DFT results

tetragonal PrTiGe (P4/nmm) / DFT-PBEsol / largest atomic spin magnetic moment: 2.034 Bohr magnetons
C13H12Cl2N2OZn (P-1) / revPBE0 / theoretical Eg^dir: 3.804 eV
tetragonal Ta₄Mn (I4/m) / MACE-MPA-0 (machine-learned potential) / average volume per atom: 16.6 Å³/atom
ZrSi4C5 (P3m1) / PET-MAD-S 1.6 (machine-learned potential) (remark: doubtful: the cell is unstable against strain in DFT) / elastic stiffness constant C11: 394.6 GPa / elastic stiffness constant C12: 94.52 GPa / elastic stiffness constant C13: 66.25 GPa / elastic stiffness constant C33: 456.3 GPa / elastic stiffness constant C44: -52.16 GPa
HgF (I4/mmm), at 1 GPa / PET-OMat-S+D3(BJ) (machine-learned potential) / min. optical phonon freq. at Γ (imag. as negative): 41.40 cm^-1
tetragonal Zr₄NO (I4₁md) / DFT (LDA) / density of states within about 0.4 eV of the Fermi energy: 0.510 states/eV per atom
trigonal NaRuS₂ (P-3m1) / DFT-PBEsol / density of states within about 0.2 eV of the Fermi energy: 0.968 states/eV per atom / avg. Fermi velocity vF: 2.117 10⁵ m/s / G_Hill: 30.82 GPa / Young's modulus E in the Hill approximation: 81.05 GPa / elastic stiffness constant C11: 132.5 GPa / elastic stiffness constant C12: 76.32 GPa
hexagonal Y₃MnAl₃SiGe (P-6), spins alternating (10-10) planes / hybrid DFT (HSE06) / density of states within about 0.4 eV of the Fermi energy: 0.348 states/eV per atom / largest atomic spin magnetic moment: 3.641 Bohr magnetons